We ran DFT-PBE on Cd1 Cs6 Ni1 O2 (No. 187) ((10-10)-plane biaxial strain: -1%) and found that its cell parameter along the c axis is 7.221 Å, its crystal density is 3.773 g/cm³, its average distance from each atom to its closest neighbor is 3.110 Å, its shortest Cs–neighbor distance in the first coordination shell is 2.833 Å, its longest Cs bond length in the first coordination shell is 2.865 Å and its out-of-plane strain ε⊥ for the (10-10) orientation is 0.777 %.